Simulation summary

Cu$_2$Te$_2$S (C2/m), (001)-plane biaxial strain: +1.5% | r²SCAN | electronic density of states near the Fermi level (within about 0.2 eV) 0.423 states/eV per atom | E$_{strain}$ 1.701 meV per atom | average in-plane stress (tensile positive) 0.737 GPa